First-principles data

As2Ce2N2U (space group C2/m); r2SCAN meta-GGA; avg. Bader charge (Ce) 1.83 e; avg. Bader charge (U) 2.10 e; avg. Bader charge (As) -1.40 e; avg. Bader charge (N) -1.48 e